Calculated properties

| Crystal | Case | Method | Remark | Eb (positive if bound) vs. interstitial H 5.5 Å into amorphous InGa3Zn2O8, EF at the conduction band minimum of amorphous InGa3Zn2O8 [eV] |
|---|---|---|---|---|
| defect complex of Sn_Ga and H near the interface of amorphous Al2O3 on amorphous InGa3Zn2O8 | 0.7 Å into the a-InGa3Zn2O8 from interface 1 | r2SCAN | one site in one model; not checked against measurements | -0.10 |